| formula | space group | method | remark | result |
|---|---|---|---|---|
| ordered Ga0.5Al0.5As0.5Sb0.5 | Pmm2, #25 | DFT (r2SCAN) | - | lowest optical phonon at the zone centre (negative if imaginary) 74.56 cm⁻¹; mean lattice thermal conductivity at 300 K 36.39 W/(m K); mean lattice thermal conductivity at 300 K with a single isotope of each element 37.06 W/(m K) |
| SrSn3O4 | P-62c | PBEsol+D3(BJ) | doubtful: the result may owe much to the strain of another method's geometry | computed band gap 1.73 eV |
| HfGe5N8 | F-43m, #216 | mBEEF | - | volume 10.5 Å³/atom |
| In2CO | R-3m | r2SCAN+rVV10 | - | density of states within about 0.2 eV of the Fermi level 0.100 states/eV per atom |